When ordered Sc<sub>0.5</sub>In<sub>0.5</sub>N (space group P-1, No. 2) is calculated with GGA-PBE, the density is 6.331 g/cm³, the mean distance to the nearest neighbour is 2.273 Å, the lattice constant a is 5.670 Å, the lattice constant b is 6.518 Å and the lattice constant c is 6.527 Å.